{"formula": "monoclinic HfO2", "sg": "P21/c, monoclinic", "case": "Hg_Hf defect, net spin 1 μB at charge -1 and 0 μB at charge -2", "xc": "DD-r2SCAN", "remark": "the host also self-traps holes; such barriers missed their lab check, and real ones can be far lower", "classical activation energy for hole capture at charge -2, from the CC diagram [eV]": 0.59, "Marcus barrier for valence-band hole capture by the -2 charge state [eV]": 0.22}
{"formula": "monoclinic Ga1 In1 O4 Zn1", "sg": "P2/m, monoclinic", "case": "H_i-F_i, with its cations ordered, net spin 2 μB at charge +2 and 1 μB at charge +1", "xc": "HSE", "remark": "the same atoms are lower as another defect; from an extrapolated curve; such barriers missed their lab check, and real ones can be far lower", "classical e⁻ capture barrier (CCD curve crossing, q_initial = +2) [eV]": 0.70, "Marcus barrier for electron capture in charge state +2 [eV]": 0.77, "classical activation energy for hole capture at charge +1, from the CC diagram [eV]": 0.25, "Marcus barrier for valence-band hole capture by the +1 charge state [eV]": 0.25}
{"formula": "α-Al2O3", "sg": "R-3c", "case": "Cr on Al's site, net spin 1 μB at charge +2 and 2 μB at charge +1", "xc": "HSE", "remark": "such barriers missed their lab check, and real ones can be far lower", "classical activation energy for hole capture at charge +1, from the CC diagram [eV]": 0.19, "Marcus barrier for valence-band hole capture by the +1 charge state [eV]": 0.19}
{"formula": "β-Si3N4", "sg": "P63/m, hexagonal", "case": "O_N defect, on the N site with 3 Si neighbours at a mean 1.73 Å, net spin 1 μB at charge 0 and 0 μB at charge -1", "xc": "r²SCAN", "remark": "one charge is never the lowest (negative U); from an extrapolated curve; such barriers missed their lab check, and real ones can be far lower", "classical activation energy for hole capture at charge -1, from the CC diagram [eV]": 1.06}